Calculated properties

PBEsol on r2SCAN geometries gives Cr diffusion via vacancies in zirconium (Zr) [P6₃/mmc] (substitutional on the Zr site, paired with V_Zr) (remark: not checked against measurements) a migration barrier (within the (001) plane) of 0.79 eV, a upper bound on the migration barrier (in all three dimensions) of 0.80 eV, a top of the highest hop in which the guest moves (above the lowest guest-vacancy pair) of 0.79 eV and a solute-vacancy binding energy (positive if they attract) of 0.00 eV.